First-principles data

DFT-PBEsol run on WMo2ReSe8, sheet finished: density of states within about 0.2 eV of the Fermi level = 0.409 states/eV per atom
DFT (LDA) run on 1T-NbTe2 (space group P-3m1) finished: density of states within about 0.2 eV of the Fermi level = 0.658 states/eV per atom, mean Fermi velocity = 4.560 10⁵ m/s
WC run on fluorite-type TiH2, biaxial ε_∥ = -2.25%, (110) plane finished: density of states within about 0.2 eV of the Fermi level = 0.451 states/eV per atom
r2SCAN+rVV10 run on AuCuNiSn (space group F-43m) finished: density of states within about 0.2 eV of the Fermi level = 0.436 states/eV per atom, mean Fermi velocity = 7.577 10⁵ m/s
optB88-vdW run on Mo2CoNiSi2 (space group R-3m), +2% biaxial strain in the (0001) plane, other dimensions held finished: density of states within about 0.2 eV of the Fermi level = 0.629 states/eV per atom
DFT (LDA) run on ordered Ta0.5Nb0.5N (space group P-6m2), biaxial ε_∥ = -2%, (0001) plane finished: density of states within about 0.2 eV of the Fermi level = 0.182 states/eV per atom, mean Fermi velocity = 3.992 10⁵ m/s
DFT-PBEsol run on AgFeO2 (space group R-3m), +1.5% [1-100] uniaxial strain finished: density of states within about 0.2 eV of the Fermi level = 0.822 states/eV per atom, mean Fermi velocity = 1.235 10⁵ m/s, spin polarisation near the Fermi level = -89.36 %, largest spin moment on one atom = 1.042 μB, energy relative to the unstrained cell = 0.405 meV/atom, uniaxial stress, positive in tension = 1.472 GPa
rev-vdW-DF2 run on ordered SnS0.5Te1.5 (space group P3m1), at the lattice parameters of Mo2STe3 finished: density of states within about 0.2 eV of the Fermi level = 0.647 states/eV per atom